Calculated properties

Sc9V6C14 (space group C2/m, no. 12), compare: mixture
functional: PBEsol against the same mixture relaxed again
ΔE vs. competing-phase mixture (PBEsol): 12 meV/atom

Ba5Pa4O15 (space group P-3c1, no. 165), compare: mixture
functional: PBEsol against the same mixture relaxed again
ΔE vs. competing-phase mixture (PBEsol): 33 meV/atom

NaCe2Y5Th2N10 (space group P3m1, no. 156), compare: mixture
functional: PBEsol against the same mixture relaxed again
ΔE vs. competing-phase mixture (PBEsol): 63 meV/atom

CdI (space group P-3m1, no. 164), compare: mixture
functional: PBEsol against the same mixture relaxed again
ΔE vs. competing-phase mixture (PBEsol): 55 meV/atom

TiMoAl2Si2 (space group F222, no. 22), compare: mixture
functional: PBEsol against the same mixture relaxed again
ΔE vs. competing-phase mixture (PBEsol): 101 meV/atom

HfNiB2 (space group Cmcm), compare: mixture
functional: PBEsol against the same mixture relaxed again
ΔE vs. competing-phase mixture (PBEsol): 49 meV/atom

TiNb10VB24 (space group P-6m2, no. 187), compare: mixture
functional: PBEsol against the same mixture relaxed again
ΔE vs. competing-phase mixture (PBEsol): -12 meV/atom

TiW4C5 (space group P63/mmc), compare: mixture
functional: PBEsol against the same mixture relaxed again
ΔE vs. competing-phase mixture (PBEsol): -5 meV/atom